DFT results

* Ta2WMoN4 (space group P-6m2, hexagonal), neutral W vacancy (VW), 32-atom supercell: PBE density of states within about 0.4 eV of the Fermi level 0.369 states/eV per atom
* 4H-tin(IV) sulfide, sheet, 4 ML: PBE+D3(BJ) hole mass (harmonic mean over directions) 2.014 m_e
* In3Ga2P3As2 (space group Cm, monoclinic), S at the P position (SP) (site 3 of 3), 1 of 9 replaced: PBE lattice constant a 13.81 Å, lattice constant b 4.173 Å, lattice constant c 10.21 Å, mean distance from the doped site to its 4 nearest neighbours 2.622 Å, change in volume per atom 1.346 %
* ZrO2 (space group P42/nmc), (100) surface, 9.0 Å film: PBE ionization potential 5.08 eV